crystal, space group, system, functional, result, experimental value
wurtzite GaN, P63mc, Mn on Ga's site, r²SCAN, (2+/+) thermodynamic transition level above the valence band edge 0.38 eV; (+/0) thermodynamic transition level above the valence band edge 0.81 eV; (0/-) thermodynamic transition level above the valence band edge 1.42 eV, "GaN (P63mc): defect level above the valence band 1.8 eV (for Mn, acceptor ionization energy)"
AgGeSiP3, Cm, Al substitutional on Si, r²SCAN with HSE06 band edges, (0/-) thermodynamic transition level above the valence band edge 0.04 eV; (0/-) thermodynamic transition level below the conduction band edge 0.27 eV, -